First-principles data

Formula	Space group	Method	Density of states effective mass for electrons [m_0]	N_c at 300 K [cm⁻³]	Energy of the next conduction band above the lowest one [eV]	Hole effective mass [m_0]	Valence-band density-of-states effective mass [m_0]	Effective density of states for holes at T = 300 K [cm⁻³]
CsAg2InBr6	R3	r²SCAN+rVV10	0.34	5e+18	1.60	1.6	5.3	3.1e+20